DFT results

AlGaV2Se8 [C2, no. 5] / GGA-PBE (remark: doubtful: it includes the strain energy of another functional's geometry) / enthalpy of mixing ΔH_mix from the I-4 end members GaVSe4 and AlVSe4: -0.405 meV per atom